[r2SCAN+U shifted to the HSE06 gap] Rb₂Li₂CoO₄ (space group P-1): onset of direct absorption at 1 per μm = 3.34 eV, computed onset above band gap = 0.08 eV, onset of direct absorption at 10 per μm = 3.63 eV, direct absorption at 589 nm = 0.00 per μm, efficiency of an ideal solar cell 0.5 μm thick by direct absorption = 2.2 %